First-principles data

Compound, Symmetry, Functional, Result
Ba2 Mo1 O6 Ti1, "I4/mmm, No. 139", HSE06, max abs(m) in Mo atomic spheres 1.01 μB
Sr2TiTaO6, P4/mmm, HSE06, max abs(m) in Ti atomic spheres 0.44 μB
NaRuO4, I41/a, HSE06, max abs(m) in Ru atomic spheres 0.38 μB
Bi1 Mn1 O4, "Cmmm, No. 65", HSE06, max abs(m) in Mn atomic spheres 3.23 μB
Ca1 O6 Sb1 Sr2, "P21/c, No. 14", HSE06, max abs(m) in O atomic spheres 0.24 μB
Bi3 Fe1 Mo2 O12, "C2/c, No. 15", HSE06, max abs(m) in Fe atomic spheres 3.89 μB; max abs(m) in O atomic spheres 0.13 μB
Bi1 Mn1 O6 Sr3, "P21/c, No. 14", HSE06, max abs(m) in Mn atomic spheres 3.15 μB
SrAg(CO3)2, C2/c, HSE06, max abs(m) in Ag atomic spheres 0.41 μB
Ir1 O7 P2, "P-1, No. 2", HSE06, max abs(m) in Ir atomic spheres 0.51 μB
NaSrCeF6, P3, HSE06, max abs(m) in Ce atomic spheres 0.95 μB
Li2VF5·H2O, "P-1, No. 2", HSE06, max abs(m) in V atomic spheres 1.52 μB
Ag2 Cl8 Na1 Pd1, "P2/m, No. 10", HSE06, max abs(m) in Ag atomic spheres 0.23 μB; max abs(m) in Pd atomic spheres 0.15 μB